## KFe(HSO4)(SO4)·2H2O (P1)
r²SCAN+U shifted to the HSE06 gap results
static refractive index n(0): 1.57
high-frequency dielectric constant: 2.46
refractive index at 589 nm: 1.58
optical anisotropy Δn in the long-wavelength limit: 0.025
birefringence at a wavelength of 589 nm: 0.026
νd: 72

## tetragonal LaRhAuSn2 (P4/nmm)
r2SCAN results
5d orbital population per La atom (occupied states): 2.1
band center ε_5d − EF of occupied La states: -2.21 eV
4f orbital population per La atom (occupied states): 0.2
band center ε_4f − EF of occupied La states: -1.56 eV
4d orbital population per Rh atom (occupied states): 8.5
band center ε_4d − EF of occupied Rh states: -2.38 eV

## hexagonal Ti6AuSb2 (P-62m), Mössbauer hyperfine parameters of 121Sb
r2SCAN results
Sb Mössbauer shift δ (w.r.t. InSb): 2.18 mm/s
quadrupolar coupling constant at the Sb nucleus: -3.08 mm/s
principal component of the electric field gradient at the antimony site: 7.03 ×10²¹ V/m²
Sb-site field-gradient asymmetry parameter: 0.00

## GdPt2In (P63/mmc)
r2SCAN results
dip position in the reflection spectrum: 410 nm
dip reflectivity R_dip: 41 %

## orthorhombic ZrCrSi (Pnma)
r2SCAN results
shortest Cr–Si bond length: 2.51 Å
shortest Zr–Si bond length: 2.73 Å

## tetragonal CaMnFeSi2 (I-4m2)
r2SCAN results
average net Bader charge per Ca atom: 1.37 e
average net Bader charge per Mn atom: 0.32 e
average net Bader charge per Fe atom: -0.01 e
average net Bader charge per Si atom: -0.84 e

## monoclinic Na2Pd2NpS4 (C2/m)
r2SCAN results
shortest Pd–S bond length: 2.35 Å
shortest Np–S bond length: 2.68 Å
shortest Na–S bond length: 3.00 Å

## Rb2Li2PuSe4 (C2/m)
r²SCAN+rVV10 results
largest sphere-integrated spin magnetic moment: 4.22 μ_B

## tetragonal MgZrTi2N (P4/mmm)
r2SCAN results
mean atomic volume: 15.9 Å³ per atom

## orthorhombic Pt2CdSi (Pmmn)
r2SCAN results
free-carrier plasma frequency: 6.04 eV
vF,rms: 9.41 ×10⁵ m/s
ρλ: 13.4 ×10⁻¹⁶ Ω m²
lowest Drude plasma frequency: 4.88 eV
plasma frequency along the direction where it is highest: 7.06 eV
figure of merit ρλ along the optimal transport axis: 9.69 ×10⁻¹⁶ Ω m²

## rhombohedral Tb7MnI12 (R-3)
r²SCAN+rVV10 results
ab-plane effective electron mass: 5.2 m_e
electron effective mass along the c axis: 2.5 m_e

## tetragonal In2Te2S (I41md)
r²SCAN+rVV10 results
formation energy relative to the convex hull: 126 meV per atom
cohesive energy per atom: 3.09 eV per atom
theoretical density: 4.32 g/cc
formation energy per atom including spin-orbit coupling: -0.408 eV per atom

## Y2Ag2Sn3 (Cmcm)
r2SCAN results
mean atomic volume: 24.2 Å³ per atom

## Ca3BrCl5 (Cmmm)
r²SCAN+rVV10 results
⟨V_Bader⟩(Ca): 13.3 Å³
⟨V_Bader⟩(Br): 41.1 Å³
⟨V_Bader⟩(Cl): 35.6 Å³

## monoclinic BaAlBrCl4 (C2/m)
r²SCAN+rVV10 results
mean atomic volume: 34.5 Å³ per atom

## CrFe2Ni (I4/mmm)
r2SCAN results
partial DOS of Cr 3d states at EF per eV and Cr atom: 0.52
partial DOS of Fe 3d states at EF per eV and Fe atom: 0.49
partial DOS of Ni 3d states at EF per eV and Ni atom: 0.30